Calculated properties

Ni2Ga2Al (No. 164), -1% biaxial strain in the (0001) plane / optB86b-vdW / DOS within ~0.2 eV of EF 0.267 states/eV per atom / strain-induced change in total energy 2.848 meV atom⁻¹ / direction-averaged in-plane stress σip (positive for tension) -3.110 GPa
RuNi3Si8 (No. 221) / r2SCAN meta-GGA / volume per atom 13.4 A^3/atom
PdNi2Cd3 (No. 123) / HSE06 hybrid DFT / calculated band gap 0.00 eV
RbCuSe (No. 139) / AK13 (remark: doubtful) / hole effective mass mh* harmonically averaged over directions 6.608 mₑ
BaTaN2 (No. 166) / BEEF-vdW (remark: without LO-TO splitting) / highest phonon wavenumber at q = 0 (without LO–TO splitting) 532 cm⁻¹
In6PSb5 (C222), at 2 GPa / r2SCAN meta-GGA / lowest optical-branch frequency at the BZ center (negative for an imaginary mode) 36.93 cm⁻¹
NbNi2Al (No. 123) / r2SCAN meta-GGA (remark: doubtful) / bare c-axis plasma frequency ωp,c 4.965 eV
ZnCN2 (I-42d), at 6 GPa / HSE06 hybrid DFT / lowest optical-branch frequency at the BZ center (negative for an imaginary mode) 50.14 cm⁻¹